Simulation summary

HSE06 on r2SCAN geometries predicts that an O atom (bonded to 4 In; 3.52 Å from the defect) at an O vacancy holding one H (charge -1; as H on metal; the missing O was bonded to 4 In; nearest metals In at 1.8 Å, In at 1.9 Å, In at 2.1 Å, In at 2.8 Å and Ga at 3.7 Å) in amorphous In-Ga-Zn-O (In:Ga:Zn = 5:1:3) (remark: such values missed their lab check; a learned potential made the glass; it may ionize in a larger cell; metals trap two of the electrons, and in HSE06 such forms are almost never as stable as charge +1) has a quadrupole coupling C_Q of ¹⁷O of -3.57 MHz.
r2SCAN-D4//ωB97X-D3(BJ) gives the gas-phase ion-pair formation e⁻ + La(OEt)3 → La(OEt)2⁺ + OEt⁻ + e⁻ (remark: not checked against measurements) a thermochemical threshold energy at 0 K of 7.57 eV.
optB88-vdW//rev-vdW-DF2 gives the reaction (CH3)3CNH2* → CH3C(CH2)(CH3)NH2* + H* on Ru(0001) precovered with 1.9 chd per nm² (1.59 nm² cell, chd: 1,3-cyclohexadiene) (remark: the same calculation in rev-vdW-DF2 missed its lab check on clean surfaces' barriers) an activation barrier from the adsorbed reactant of 0.78 eV.
r2SCAN+rVV10 gives one Kr atom in amorphous phase of Ta2O5 (at one cell's bottleneck, in a ring of 6 Ta and 6 O atoms, centred 1.67 Å from the nearest atom of the undisturbed glass, closest contact Kr to O 2.55 Å) (remark: a learned potential made the glass; bonds of the glass change; the energy may include a settling of the glass) a length of the hop over the barrier of 4.5 Å, a largest net move of an atom of the glass in the hop over the barrier of 1.6 Å, a barrier of that single hop from its shallower side (at coarser settings) of 2.00 eV and a barrier of that single hop from its deeper side (at coarser settings) of 2.93 eV.
HSE06 gives the Mg-Cl pair (Mg_{Ga}–Cl_{O}) in beta-Ga2O3 [C2/m, No. 12] (charge +1, spin 1/2, on the O site with 3 Ga at a mean 1.91 Å and the Ga site with 6 O at a mean 2.00 Å, about C1 symmetry, nucleus: Mg with 5 O at 1.95 to 2.17 Å and 1 Cl at 2.40 Å, part of the defect, 2.17 Å from the atom with the most spin) (remark: the isotropic part lacks core polarization) a principal ²⁵Mg hyperfine value (smallest in size) of 1.26 MHz, a principal ²⁵Mg hyperfine value (middle in size) of 2.07 MHz and a principal ²⁵Mg hyperfine value (largest in size) of 2.09 MHz.
r2SCAN ΔSCF on r2SCAN+rVV10 geometries predicts that a Si atom (in H8NSi3; bonded to 3 H and N; one of 2 alike) of reacted trisilylamine (split into FH8NSi3 (with F from the slab, with no bond to the surface) and H (on Si)) on F-covered Si(100)-p(2×1) with all dimers doubly occupied (one F per dimer Si) (coverage 0.85 × 10¹⁴ cm⁻²) (remark: not checked against measurements; other products may be lower) has a core-level Si 2p3/2 binding-energy shift (relative to Si bonded to 3 H and N in gaseous SiH3(NSi2H6)) of -0.31 eV, an initial-state part of the Si 2p3/2 shift (relative to Si bonded to 3 H and N in gaseous SiH3(NSi2H6)) of 0.84 eV and a final-state (screening) part of the Si 2p3/2 shift (relative to Si bonded to 3 H and N in gaseous SiH3(NSi2H6)) of -1.15 eV.
HISS gives a regular Si atom (as a self-trapping site) near the interface of monoclinic HfO2(001) on amorphous SiO2 (z = 0.6 Å into a-SiO2 (z = 0 at interface 1), bonding neighbors: 4 O) (remark: one site in one model; the carrier is trapped on other atoms nearby; involves a charge at which the stack's own anions bond to each other; the same calculation in HSE06 missed its lab check) an effective correlation energy U (charge +1) of -0.51 eV.
HSE06-D3(BJ)//r2SCAN+rVV10 predicts that the reaction N-H* + SiHMe3 → N-SiMe3* + H2 (first ligand exchange) on β-Si3N4(0001) with 6.0 NH2 and 6.0 NH per nm² (1.50 nm² cell) (remark: r2SCAN+rVV10 missed its lab check on barriers) has an activation barrier (from the adsorbed state) of 1.77 eV, a transition-state energy (relative to the separated reactants) of 1.35 eV, a reverse barrier (from the adsorbed products) of 2.19 eV and an overall barrier (largest rise from any state to a later one, desorption included) of 1.77 eV.
ωB97M-V//r2SCAN+rVV10 gives the reaction N2H4(g) → NH2* + NH2* (dissociative adsorption; NH2 goes to the Ga atom and NH2 to the N atom) at two bonded surface atoms (bare Ga and bare N) on clean (10-10) face of GaN (surface cell area 1.32 nm²) (remark: r2SCAN+rVV10 missed its lab check on barriers; its electronic state is in doubt) an activation barrier (from the adsorbed state) of 3.67 eV, a transition-state energy (relative to the separated reactants) of 1.56 eV and a reverse barrier of 3.58 eV.
r2SCAN predicts that vacancy-compensated Sc-doped Pca2₁ HfO2, Sc on 12.5% of cation sites and vacancies on 3.12% of O sites ((001) film, 0% biaxial strain, Hf28Sc4O62 SQS cell, homogeneous polarization switching via the tetragonal phase) (remark: the same calculation in r2SCAN+rVV10 missed its lab check; the tetragonal structure is distorted; real films switch at far lower fields) has an intrinsic coercive field from the path's steepest slope (forward) of 17.3 MV/cm and an intrinsic coercive field from the path's steepest slope (backward) of 13.0 MV/cm.
r2SCAN predicts that an O atom (bonded to 1 In, 1 Ga and 1 Zn; 2.89 Å from the defect) at an O vacancy holding two H (charge 0; as two H on metals; the missing O was bonded to 1 In and 2 Ga; nearest metals In at 1.9 Å, Ga at 2.0 Å, Ga at 2.5 Å, Ga at 3.2 Å and Ga at 3.6 Å) in amorphous In-Ga-Zn-O (In:Ga:Zn = 2:3:1) (remark: such values missed their lab check; a learned potential made the glass; includes a lasting rearrangement of the glass) has a quadrupole coupling C_Q of ¹⁷O of 5.22 MHz and a field-gradient asymmetry η of 0.50.
r2SCAN+rVV10 predicts that the band of the symmetric Rh-C stretch of CH bonded to two C and Rh (mixed with the skeletal bend at CH bonded to two C and Rh; 2 modes per cell) at the reacting site after the step RuCp2 → Ru(C5H5)* + C5H5* on pristine Rh(111) (1.0 nm² supercell) (remark: the product may have lower forms) has a mean length of the stretching bonds of 2.176 Å, a Cartesian force constant between the bond's two atoms (along the bond) of 3.8 eV/Å² and a share of the named motion in the band of 56 %.